Compound	Symmetry	Case	Functional	Remark	Result
α-cristobalite SiO2(101) with 4.9 single silanols per nm²	-	band of the O-H stretch of hydrogen-bonded OH bonded to Si (the higher in wavenumber of 2 such; one mode per cell) at the reacting site after the step O-SiMe3* + SiH2(NEt2)2 → O-SiH2(NEt2)* + SiMe3(NEt2) (earlier: SiMe3(NMe2) binds at O-H and loses NMe2 as HNMe2), 1.6 nm² cell	PBEsol	such values missed their lab check in r2SCAN+rVV10; the product may have lower forms	ω$_{harm}$ 3254 cm^-1
2H-WSe$_2$	-	N$_\text{Se}$–Ta$_\text{W}$ complex, 2H polytype, at the measured lattice, charge 0, Cs symmetry, local vibrational mode: the 3rd highest of 4	RPBE	-	harmonic vibrational wavenumber 544 cm^-1
otherwise H-saturated Si(111) surface	-	band of the antisymmetric deformation of BH3 bonded to Si (the lower in wavenumber of 2 such; one mode per cell) at the reacting site after the step B2H6(g) → BH3* + BH3(g) (at two neighbouring top atoms (bare Si and bare Si)), 1.2 nm² cell	r2SCAN+rVV10	the product may have lower forms	ω$_{harm}$ 1053 cm^-1; ν̃_harm with H replaced by ²H 768 cm^-1
bare iridium (111) substrate	-	band of the rock of CH3 bonded to N (the 3rd highest in wavenumber of 3 such; one mode per cell) at the reacting site before the step NMe2* + H* → HNMe2 (earlier: HNMe2 dissociates at a bond to H), 1.0 nm² cell	rev-vdW-DF2	such values missed their lab check in r2SCAN+rVV10	ω$_{harm}$ 1043 cm^-1
wurtzite GaN	P63mc	Be on Ga's site next to interstitial F, charge 0, C1 symmetry, local vibrational mode: the 3rd highest of 5, in a phonon gap	RPBE at r2SCAN's lattice	its lab check passed, but had no case like this	harmonic vibrational wavenumber 462 cm^-1
molybdenite (MoS$_2$)	P6$_3$/mmc	C$_\text{S}$–Re$_\text{Mo}$ complex, 2H polytype, at the measured lattice, charge -1, Cs symmetry, local vibrational mode: the 3rd highest of 3	RPBE	-	harmonic vibrational wavenumber 570 cm^-1
HfO$_2$	Pca2$_1$	Ti$_\text{Hf}$–H$_\text{i}$ complex, charge -2, C1 symmetry, local vibrational mode: the 2nd highest of 3	r2SCAN	-	harmonic vibrational wavenumber 1401 cm^-1; harmonic frequency with the defect's H replaced by D 1006 cm^-1
ruthenium(0001) carrying a quarter monolayer of oxygen in hcp hollows, (2×2)	-	band of the bend of CH bonded to two C and two Ru (one mode per cell) at the reacting site after the step RuCp2 → C10H9Ru* + H* (RuCp2 dissociates at a C-H bond of a ring), 1.0 nm² cell	PBEsol	such values missed their lab check in r2SCAN+rVV10; the product may have lower forms	ω$_{harm}$ 701 cm^-1